Simulation summary

Task: estimate the r2SCAN+rVV10 result for KCaICl₂ in Cmcm.
Answer: average electron effective mass 1.05 mₑ

Q: What does r²SCAN give for Ra₂HgWO₆ in Fm3̄m?
A: The average electron effective mass is 0.36 mₑ.

Task: estimate the r²SCAN result for Se₅S in P2/c.
Answer: average electron effective mass 0.40 mₑ

Q: What does r2SCAN+rVV10 give for LiScPdSn in F4̄3m?
A: The average electron effective mass is 0.91 mₑ.

Q: What does r²SCAN give for Ca₆SiN₂Se in Cmmm?
A: The average electron effective mass is 0.32 mₑ.

Q: What does r²SCAN give for Rb3YP2 in Ibam?
A: The average electron effective mass is 0.43 mₑ.

Q: What does r²SCAN give for Ba2ZnMoO6 in P-3m1?
A: The average electron effective mass is 3.16 mₑ.

Task: estimate the r²SCAN result for RbLi₂AsS₄ in I4̄2m.
Answer: average electron effective mass 0.68 mₑ